Computed values

Crystal & Space group & Theory & Remark & Energy of mixing from Rb2CdSnCl6 and K2CdSnCl6 in the R-3 structure [meV/atom] \\
\hline
KRbCdSnCl6 & R3 & SCAN & doubtful: it includes the strain energy of another functional's geometry & 1.218 \\